Task: estimate the hybrid DFT (HSE06) result for the (110) surface of TaW2Mo4 (space group I4mm) (11.1 Å film).
Answer: workfunction 4.63 eV